Simulation summary

r2SCAN+rVV10 run on (Zn, Ti) co-doped layered hexagonal GaN with 8.33% Zn and 8.33% Ti on the cation sites, layers held flat, clamped to the wurtzite phase's (0001) plane at +2% biaxial strain, one quasi-random Ga40Zn4Ti4N48 cell (remark: not checked against measurements) finished: a-axis lattice parameter = 3.260 Å, c-axis length = 4.798 Å